DFT results

a-InGaZnO<sub>4</sub> (cooling rate 3 K/ps), O atom (bonded to 2 In, 1 Ga and 1 Zn; 2.81 Å from the defect) at interstitial H (charge -1; as H on metal; nearest metals In at 1.9 Å, In at 2.0 Å, Ga at 2.7 Å, Ga at 2.8 Å and Zn at 3.0 Å) | LAK on r2SCAN geometries (remark: such values missed their lab check; a learned potential made the glass; usually not the lowest form at this charge; the sign means little, as η is near 1) | ¹⁷O quadrupolar coupling constant C_Q 2.05 MHz
Ta (Im-3m), jump of one solute Ti atom into a neighboring Ta vacancy, 2.86 Å jump with fractional vector 0.5, 0.5, 0.5 | PBEsol + a wind-force scattering model (remark: the same calculation in r2SCAN missed its lab check; its sign is often wrong in transition metals) | electron-wind coefficient K = Z*<sub>wind</sub> ρ for current along the jump (negative for a push along the electron flow) 60 μΩ·cm
gas-phase Ru(N<sub>2</sub>)⁺ production via e⁻ + Ru(CO)(N<sub>2</sub>) → Ru(N<sub>2</sub>)⁺ + CO + 2e⁻ | r2SCAN-D4//ωB97X-D3(BJ) (remark: not checked against measurements) | thermodynamic threshold (T = 0 K) 10.01 eV
polar orthorhombic (Pca21) Hf<sub>0.5</sub>Zr<sub>0.5</sub>O<sub>2</sub> with Ti on 6.25% of the cation sites, (111) layer strained biaxially by -1%, random alloy modelled by a single Hf<sub>15</sub>Zr<sub>15</sub>Ti<sub>2</sub>O<sub>64</sub> SQS, no domain walls, long axis as 1 and polarization direction as 3, fluorite taken as the nonpolar reference | PBEsol (remark: not checked against measurements) | stiffness coefficient C44 85 GPa | stiffness coefficient C55 89 GPa | stiffness coefficient C66 130 GPa